Simulation summary

- ordered Ga0.75In0.25N (No. 8): r²SCAN conduction-band effective mass 0.14 m₀
- Li3PS2Se2 (No. 42), -1.5% uniaxial strain along [001]: GGA-PBE conduction-band effective mass 0.63 m₀
- ordered InCl0.5I0.5 (No. 38): vdW-DF-cx conduction-band effective mass 0.26 m₀
- Cs3NbO8 (I-42m): GGA-PBE conduction-band effective mass 1.93 m₀
- AlIn2Cu3O6 (No. 12): PBEsol+D3 conduction-band effective mass 0.49 m₀
- KO3Br (No. 160): GGA-PBE conduction-band effective mass 0.86 m₀
- BaCaLuAsO6 (P42/mmc), -1% biaxial strain in the (001) plane: GGA-PBE conduction-band effective mass 0.39 m₀
- MgCsBr3 (No. 194): LDA conduction-band effective mass 0.28 m₀
- GeSc2Se2Te2 (No. 44): RPBE conduction-band effective mass 0.46 m₀
- AgCsF2 (No. 123): GGA-PBEsol conduction-band effective mass 0.42 m₀
- Li4NCl (No. 166), -3% biaxial strain in the (0001) plane, other dimensions held: GGA-PBEsol conduction-band effective mass 0.41 m₀
- TaSbV2O10 (P4), -1.6% biaxial strain in the (001) plane: RPBE conduction-band effective mass 1.21 m₀